[r2SCAN+rVV10] amorphous SiO2 with 4.1 OH per nm², reaction O-[C3H9Si]* + Ru(EtCp)(dmpd) → O-Ru(EtCp)* + [C3H9Si]dmpd (Ru(EtCp)(dmpd) = (2,4-dimethylpentadienyl)(ethylcyclopentadienyl)ruthenium) at a full inhibitor layer of (dimethylamino)trimethylsilane (bound by SiMe3(NMe2) + H* → SiC3H9* + C2H7N; 2.8 per nm²), 1.45 nm² cell (remark: not checked against measurements; from a constrained structure, not a true saddle; one patch of a glass that a learned potential made; the slab has a lower form): transition-state energy referenced to the reactants at infinite separation = 3.40 eV, surface reaction barrier starting from the adsorbed state = 3.99 eV